First-principles data

Compound  Space group  System  Method  Remark  Result
Ru2CoPtNi2  P4mm  -  DFT-LDA  -  μ_orb of the most magnetic element 0.027 μB; Poisson's ratio (Hill) 0.294; vL (polycrystal) 6.082 km/s; transverse sound velocity vt of the polycrystalline aggregate 3.286 km/s; Debye temperature from elastic wave velocities 478.6 K
orthorhombic Co4PtNi  Pmm2  -  SevenNet-0 (machine-learned potential)  -  G_VRH 68.44 GPa; polycrystalline Young's modulus (Hill) 187.9 GPa; Poisson's ratio (Hill) 0.372; vL (polycrystal) 5.395 km/s; transverse sound velocity vt of the polycrystalline aggregate 2.432 km/s; Debye temperature from elastic wave velocities 359.6 K
TiTa2C  Cmmm  -  SG4  without LO-TO splitting  maximum zone-center phonon frequency (no LO-TO splitting) 807 cm-1
C6N6O3  P21  at 6 GPa  HISS  -  computed bandgap 3.81 eV